We ran hybrid DFT (HSE06) on a free-standing 2D crystal of InB₂N₃ and found that its electron affinity is 1.55 eV.
When a free-standing 2D crystal of cadmium bromide is calculated with rSCAN, the electron affinity is 3.76 eV.
When a free-standing 2D crystal of ordered Hf₀.₅Zr₀.₅SnSe₄ (cell parameters taken from HfZrSn₂S₈) is calculated with DFT (PBEsol), the electron affinity is 5.07 eV.
We ran hybrid DFT (HSE06) on a free-standing 2D crystal of GaSBr (cell parameters taken from CrSBr) and found that its electron affinity is 4.39 eV.
We ran HSE06@PBE on a free-standing 2D crystal of Pb₃GeSe₄ (remark: doubtful) and found that its electron affinity is 2.77 eV.
When a free-standing 2D crystal of ordered As₂Se₁.₅S₁.₅ (uniaxial ε = +2% along the shortest lattice translation) is calculated with DFT (PBEsol) (remark: doubtful), the electron affinity is 3.71 eV.
We ran rVV10 on a free-standing 2D crystal of TiSnS₄ and found that its electron affinity is 6.47 eV.
We ran hybrid DFT (HSE06) on a free-standing 2D crystal of ordered WS₁.₅Se₀.₅ (+1.5% equibiaxial in-plane strain) (remark: doubtful) and found that its electron affinity is 3.55 eV.
We ran rSCAN on a sheet of MnBi2Te4 and found that its electron affinity is 3.96 eV.
We ran HSE03 on a free-standing 2D crystal of CuAlI₄ (+1% equibiaxial in-plane strain) and found that its electron affinity is 4.21 eV.
When a free-standing 2D crystal of Ge₂Bi₂S₅ is calculated with WC, the electron affinity is 5.17 eV.
When a free-standing 2D crystal of manganese(II) iodide (uniaxial ε = +1% along the shortest lattice translation) is calculated with DFT (PBEsol), the electron affinity is 4.21 eV.
When a free-standing 2D crystal of germanium monosulfide is calculated with DFT (PBE), the electron affinity is 3.34 eV.
We ran HSE06@PBE on a free-standing 2D crystal of GeBiSbTe₄ (uniaxial ε = +3% along the shortest lattice translation) (remark: doubtful) and found that its electron affinity is 4.19 eV.
When a sheet of MoO3 (+0.5% uniaxial strain in its plane, at right angles to a shortest lattice vector) is calculated with DFT (PBE), the electron affinity is 6.52 eV.
We ran DFT (PBEsol) on a free-standing 2D crystal of SnSb₂Te₄ and found that its electron affinity is 4.42 eV.